{"formula": "monoclinic B2 H11 Li1 N2", "sg": "P21/c, #14", "case": "electrons in the conduction band", "xc": "r2SCAN with spin–orbit coupling", "S (600 K, doping 1e+18 cm⁻³) [μV K⁻¹]": -710, "S (600 K, doping 1e+19 cm⁻³) [μV K⁻¹]": -512, "S (600 K, doping 1e+20 cm⁻³) [μV K⁻¹]": -315, "S (600 K, doping 1e+21 cm⁻³) [μV K⁻¹]": -128}
{"formula": "tetragonal Mg4 S1 Se2 Te1", "sg": "P-4m2, #115", "case": "valence-band holes", "xc": "HSE06 with spin–orbit coupling", "S (600 K, doping 1e+18 cm⁻³) [μV K⁻¹]": 712, "S (600 K, doping 1e+19 cm⁻³) [μV K⁻¹]": 513, "S (600 K, doping 1e+20 cm⁻³) [μV K⁻¹]": 315, "S (600 K, doping 1e+21 cm⁻³) [μV K⁻¹]": 115}
{"formula": "Li4MoO5", "sg": "P-1", "case": "holes", "xc": "HSE06 with spin–orbit coupling", "S (600 K, doping 1e+18 cm⁻³) [μV K⁻¹]": 810, "S (600 K, doping 1e+19 cm⁻³) [μV K⁻¹]": 612, "S (600 K, doping 1e+20 cm⁻³) [μV K⁻¹]": 414, "S (600 K, doping 1e+21 cm⁻³) [μV K⁻¹]": 216}
{"formula": "orthorhombic As2 Ge1 K2", "sg": "Ibam, #72", "case": "valence-band holes", "xc": "HSE06 with spin–orbit coupling", "S (600 K, doping 1e+18 cm⁻³) [μV K⁻¹]": 676, "S (600 K, doping 1e+19 cm⁻³) [μV K⁻¹]": 478, "S (600 K, doping 1e+20 cm⁻³) [μV K⁻¹]": 285, "S (600 K, doping 1e+21 cm⁻³) [μV K⁻¹]": 118}
{"formula": "NaYTiO4", "sg": "Pbcm", "case": "holes", "xc": "HSE06 with spin–orbit coupling", "S (600 K, doping 1e+18 cm⁻³) [μV K⁻¹]": 669, "S (600 K, doping 1e+19 cm⁻³) [μV K⁻¹]": 471, "S (600 K, doping 1e+20 cm⁻³) [μV K⁻¹]": 279, "S (600 K, doping 1e+21 cm⁻³) [μV K⁻¹]": 140}
{"formula": "rhombohedral Li4 P2 Sr1", "sg": "R-3m, #166", "case": "electrons in the conduction band", "xc": "HSE06 with spin–orbit coupling", "S (600 K, doping 1e+18 cm⁻³) [μV K⁻¹]": -613, "S (600 K, doping 1e+19 cm⁻³) [μV K⁻¹]": -415, "S (600 K, doping 1e+20 cm⁻³) [μV K⁻¹]": -225, "S (600 K, doping 1e+21 cm⁻³) [μV K⁻¹]": -81}
{"formula": "trigonal Al2 La6 S14 Si1", "sg": "P3, #143", "case": "electrons in the conduction band", "xc": "r2SCAN with spin–orbit coupling", "S (600 K, doping 1e+18 cm⁻³) [μV K⁻¹]": -618, "S (600 K, doping 1e+19 cm⁻³) [μV K⁻¹]": -420, "S (600 K, doping 1e+20 cm⁻³) [μV K⁻¹]": -225, "S (600 K, doping 1e+21 cm⁻³) [μV K⁻¹]": -44}
{"formula": "monoclinic As3 Ge1 In1 Zn1", "sg": "Cm, #8", "case": "valence-band holes", "xc": "r2SCAN with spin–orbit coupling", "remark": "The undoped crystal's own electrons and holes change the coefficient by 10 μV/K or more up to 10¹⁹ per cm³ at 300 K, up to 10¹⁹ at 600 K and up to 10²⁰ at 900 K, and the second set's often at heavier doping and lower temperature too. Those values, of which some even have their sign reversed, hang on the gap, and on giving electrons and holes the same relaxation time. r2SCAN usually makes a gap too narrow. HSE06 gives these bands a gap of 0.25 eV", "S (600 K, doping 1e+18 cm⁻³) [μV K⁻¹]": -45, "S (600 K, doping 1e+19 cm⁻³) [μV K⁻¹]": 63, "S (600 K, doping 1e+20 cm⁻³) [μV K⁻¹]": 144, "S (600 K, doping 1e+21 cm⁻³) [μV K⁻¹]": 63}
{"formula": "K2Se2", "sg": "P-62m", "case": "electrons", "xc": "HSE06 with spin–orbit coupling", "S (600 K, doping 1e+18 cm⁻³) [μV K⁻¹]": -610, "S (600 K, doping 1e+19 cm⁻³) [μV K⁻¹]": -414, "S (600 K, doping 1e+20 cm⁻³) [μV K⁻¹]": -232, "S (600 K, doping 1e+21 cm⁻³) [μV K⁻¹]": -99}
{"formula": "RbF·H2O", "sg": "Pnma", "case": "holes", "xc": "HSE06 with spin–orbit coupling", "remark": "The holes are so heavy that they may hop rather than move in bands, which the calculation assumes", "S (600 K, doping 1e+18 cm⁻³) [μV K⁻¹]": 855, "S (600 K, doping 1e+19 cm⁻³) [μV K⁻¹]": 656, "S (600 K, doping 1e+20 cm⁻³) [μV K⁻¹]": 458, "S (600 K, doping 1e+21 cm⁻³) [μV K⁻¹]": 259}
{"formula": "orthorhombic Si2 Te1", "sg": "Cmcm, #63", "case": "electrons in the conduction band", "xc": "HSE06 with spin–orbit coupling", "S (600 K, doping 1e+18 cm⁻³) [μV K⁻¹]": -21, "S (600 K, doping 1e+19 cm⁻³) [μV K⁻¹]": -58, "S (600 K, doping 1e+20 cm⁻³) [μV K⁻¹]": -140, "S (600 K, doping 1e+21 cm⁻³) [μV K⁻¹]": -81}
{"formula": "CaMg2F6", "sg": "C2/m", "case": "holes", "xc": "HSE06 with spin–orbit coupling", "remark": "The holes are so heavy that they may hop rather than move in bands, which the calculation assumes", "S (600 K, doping 1e+18 cm⁻³) [μV K⁻¹]": 901, "S (600 K, doping 1e+19 cm⁻³) [μV K⁻¹]": 703, "S (600 K, doping 1e+20 cm⁻³) [μV K⁻¹]": 505, "S (600 K, doping 1e+21 cm⁻³) [μV K⁻¹]": 306}